Simulation summary

Formula, Symmetry, Theory, Bulk modulus B [GPa]
Cd7S4Se3, R3m, Stillinger-Weber (force field), 58